Calculated properties

DFT-r2SCAN run on low-density amorphous structure of InGaZnO₄ at 5.24 grams per cubic centimetre, In atom (neighbours O at 2.04, 2.11, 2.13, 2.27 and 2.35 Å; nearest metal Zn at 2.83 Å; 4.79 Å from the defect) at an O vacancy (charge +1; the missing O was bonded to 2 Ga and 2 Zn; nearest metals Ga at 1.7 Å, Zn at 2.1 Å, Zn at 2.3 Å, Ga at 2.6 Å and Zn at 3.5 Å) (remark: a learned potential made the glass; the structure isn't a minimum in HSE06; this form is never the stable one in HSE06) finished: s contribution to the local spin moment in the PAW sphere = 0.003 electrons, atomic p spin population (PAW sphere) = 0.001 electrons, local d spin magnetization in the PAW sphere = 0.000 electrons